isolated slab with 8 metal-atom layers built from bulk P42/nmc HfO₂ in the (100) orientation, indexing cell 3.6 Å × 3.6 Å × 5.2 Å, HCl uptake of 3 per 37 Å² per side; r²SCAN+rVV10 (remark: not checked against measurements); mean QTAIM charge of the cations in cation plane 1 from the surface (top and bottom averaged): 2.59 e; mean QTAIM charge of the cations in cation plane 2 from the surface (top and bottom averaged): 2.66 e; mean QTAIM charge of the cations in cation plane 3 from the surface (top and bottom averaged): 2.67 e; mean QTAIM charge of the cations in cation plane 4 from the surface (top and bottom averaged): 2.68 e
a free-standing (111) film of 5 cation layers cut from polar orthorhombic (Pca21) Hf0.5Zr0.5O2, polar axis c, Hf and Zr in alternate planes, with 1 × (F⁻ added on the positive face and O replaced by F on the negative face) per 45 Å² cell; r²SCAN+rVV10 (remark: not checked against measurements); average Bader charge on the cations of cation plane 1, counting from the surface with positive polarization charge: 2.66 e; average Bader charge on the cations of cation plane 2, counting from the surface with positive polarization charge: 2.67 e; average Bader charge on the cations of cation plane 3, counting from the surface with positive polarization charge: 2.67 e; average Bader charge on the cations of cation plane 4, counting from the surface with positive polarization charge: 2.68 e; average Bader charge on the cations of cation plane 5, counting from the surface with positive polarization charge: 2.66 e
Pca2_1 ZrO₂ (111) slab in vacuum (10 cation layers), c-axis polarization, per 46 Å² cell: 1 extra OH⁻ on the positive side, 1 extra H⁺ on the negative side; r²SCAN+rVV10 (remark: not checked against measurements); average Bader charge on the cations of cation plane 1, counting from the surface with positive polarization charge: 2.65 e; average Bader charge on the cations of cation plane 2, counting from the surface with positive polarization charge: 2.68 e; average Bader charge on the cations of cation plane 3, counting from the surface with positive polarization charge: 2.68 e; average Bader charge on the cations of cation plane 4, counting from the surface with positive polarization charge: 2.68 e; average Bader charge on the cations of cation plane 5, counting from the surface with positive polarization charge: 2.68 e; average Bader charge on the cations of cation plane 6, counting from the surface with positive polarization charge: 2.68 e
a free-standing (110) film of 4 cation layers cut from anatase (I41/amd) TiO2, bare; r²SCAN+rVV10 (remark: not checked against measurements); mean QTAIM charge of the cations in cation plane 1 from the surface (top and bottom averaged): 2.20 e; mean QTAIM charge of the cations in cation plane 2 from the surface (top and bottom averaged): 2.28 e